According to r2SCAN, YAl3O6 (yttrium aluminum oxide) (R3, No. 146) has a static dielectric constant ε0 of 13.4.
According to PBEsol+SOC, CsZn4BiAs2 (cesium zinc bismuth arsenide) (P4/mmm, No. 123) (-2% uniaxial strain along [001]) has an electronic density of states near the Fermi level (within about 0.2 eV) of 0.109 states/eV per atom.
At the MACE-MPA-0 (machine-learned potential) level, CsSnP (R3m) shows a C44 of 15.83 GPa, a Poisson's ratio from the Hill-averaged bulk and shear moduli of 0.243, a longitudinal sound velocity vl (polycrystalline) of 3.263 km/s, a S-wave velocity of the polycrystalline material of 1.902 km/s and a θD from elastic constants of 194.8 K.
At the PBEsol level, Ti2Ru6B (titanium ruthenium boride) (Fm-3m, No. 225) shows an E_f of -0.30 eV/atom.
According to PBEsol, Na4OI2 (I4/mmm) has a lowest zone-centre optic mode frequency (negative when imaginary) of 51.18 1/cm, a direction-averaged optical dielectric constant of 3.558, a directionally averaged lattice thermal conductivity κL at 300 K of 1.169 W m⁻¹ K⁻¹, a lattice thermal conductivity κ⊥ (normal to c) at 300 K of 1.372 W m⁻¹ K⁻¹, a κL,c(300 K) of 0.762 W m⁻¹ K⁻¹ and a mean phonon thermal conductivity κph at 300 K, excluding phonon-isotope scattering of 1.169 W m⁻¹ K⁻¹.
According to r2SCAN, VAl5 intermetallic (P6_322, No. 182) has an electronic density of states near the Fermi level (within about 0.4 eV) of 0.570 states/eV per atom, a Voigt–Reuss–Hill shear modulus of 76.62 GPa, a Hill-averaged Young's modulus of 188.9 GPa, a C11 of 204.5 GPa, a C12 of 68.27 GPa and a C13 of 70.91 GPa.
At the HSE06 level, ZnGa2SiP4 (I-42m, No. 121) shows a highest Gamma-point phonon wavenumber of the calculated cell of 482.7 1/cm.
According to r2SCAN+D3(BJ), ilmenite-type LiNbO3 (R-3, No. 148) has a lowest zone-centre optic mode frequency (negative when imaginary) of 176.8 1/cm, a direction-averaged optical dielectric constant of 4.195, a zero-frequency electronic refractive index (directional average) of 2.048 and a birefringence n∥ − n⊥ relative to the optic axis of -0.387. In experiments on LiNbO3 (R3c), the electronic permittivity is 4.5 (single crystal, at 1060 nm, square of refractive index at 1.06 um), the refractive index is 2.15 (at 1300 nm) and the size of the birefringence is 0.09 (single crystal, at 589 nm).
At the MS0 level, In3B2As5 (Imm2) shows a volume per atom of 21.6 Å³/atom.
According to PBEsol, ordered W0.5Mo0.5GeSi (Amm2, No. 38) has an electronic density of states near the Fermi level (within about 0.2 eV) of 0.138 states/eV per atom, a Voigt–Reuss–Hill shear modulus of 171.3 GPa, a Hill-averaged Young's modulus of 402.2 GPa, a Drude plasma energy ħω_p averaged over directions of 2.432 eV, a mean ρ0 × λ over crystal directions of 51.37 10⁻¹⁶ Ω m² and a Poisson's ratio from the Hill-averaged bulk and shear moduli of 0.174.
According to M06-SX, cubic perovskite RbCaBr3 has a volume per atom of 36.8 Å³/atom.
According to HSE06, MgCuO2 (magnesium copper oxide) (Cmme, No. 67) (+1.5% uniaxial strain along [010]) (remark: without LO-TO splitting) has a highest-frequency Γ mode without LO–TO splitting of 535 1/cm.
At the HSE06 level, AuPdSb (F-43m) shows a lowest zone-centre optic mode frequency (negative when imaginary) of 90.33 1/cm.
At the r2SCAN level, CaCoRuGe2 (calcium cobalt ruthenium germanide) (I-4m2, No. 119) (remark: without LO-TO splitting) shows a highest-frequency Γ mode without LO–TO splitting of 309 1/cm.
According to MACE-MPA-0 (machine-learned potential), YGe3 (Cmcm) (+0.8% biaxial strain in the (010) plane) has a strain-induced change in total energy of 1.221 meV/atom and an avg. in-plane stress (+ = tension) of 1.144 GPa.
According to HSE06, Na2YAgI5Br (P1) has an E_f of -1.42 eV/atom.
According to r2SCAN, BaSrLaRuO6 (R3, No. 146) (remark: not the ground state; without LO-TO splitting) has a highest-frequency Γ mode without LO–TO splitting of 729 1/cm.
At the GW (G0W0 from PBEsol) level, ordered VCoSi0.25Ge0.75 (P-43m, No. 215) (at 16 GPa) shows a theoretical minimum direct band gap of 1.440 eV.
According to SCAN, SiAsN (P213) (remark: doubtful: it includes the strain energy of another functional's geometry) has an energy relative to the composition-weighted average of SiN2 and SiAs2 in their Pa-3 forms of 431.8 meV/atom.
According to HSE06, Ga4B2N4AsP (Cm, No. 8) has a highest Gamma-point phonon wavenumber of the calculated cell of 839.6 1/cm and an energy relative to the composition-weighted average of Ga2BN2P and Ga2BN2As in their Imm2 forms of 1.695 meV/atom.
According to PBEsol, Cu2SnTe3 (Imm2) (at 6 GPa) has a lowest zone-centre optic mode frequency (negative when imaginary) of 33.32 1/cm.
At the r2SCAN level, Ga2AlN2As (Cm) (on the lattice of Ga2AlN2P) shows an electronic density of states near the Fermi level (within about 0.2 eV) of 0.030 states/eV per atom.
At the PBEsol level, YAl3N4 (yttrium aluminum nitride) (Pmm2, No. 25) shows a static dielectric constant ε0 of 11.0.
At the M06 level, Na2PdClBr3 (Amm2, No. 38) shows a theoretical minimum direct band gap of 2.892 eV.
According to PBEsol+SOC, ordered Al0.5Ga0.5 (R-3m, No. 166) has a theoretical bandgap energy of 0.00 eV.
At the PBEsol level, Sr2PtSe (strontium platinum selenide) (P4/mmm, No. 123) (remark: doubtful) shows a static dielectric constant ε0 of 16.8.
According to PET-OMAD-S (machine-learned potential), Ca2CdAl7 intermetallic (P4mm, No. 99) has a lowest zone-centre optic mode frequency (negative when imaginary) of 58.51 1/cm.
At the r2SCAN level, AlPO4 (P2_1, No. 4) shows a lowest zone-centre optic mode frequency (negative when imaginary) of 45.58 1/cm.
At the PBEsol level, ordered Ga0.75Al0.25P0.5Sb0.5 (Cmm2, No. 35) (+4.5% uniaxial strain along [001], other dimensions held) shows a strain-induced change in total energy of 14.83 meV/atom and a σ_uniaxial (tensile > 0) of 4.391 GPa.
According to RPA@r2SCAN, TaH (tantalum hydride) (Cccm, No. 66) has an E_f of -0.15 eV/atom.
According to PBEsol, La2Al2Se (lanthanum aluminum selenide) (R-3m, No. 166) has an electronic density of states near the Fermi level (within about 0.2 eV) of 0.405 states/eV per atom, a Voigt–Reuss–Hill shear modulus of 45.44 GPa, a Hill-averaged Young's modulus of 111.8 GPa, a C11 of 143.0 GPa, a C12 of 39.86 GPa and a C13 of 46.29 GPa.
According to r2SCAN+D3(BJ), InSbS3 (Cmc2_1, No. 36) (+2.4% uniaxial strain along [010]) has an average transverse strain of -0.141 %.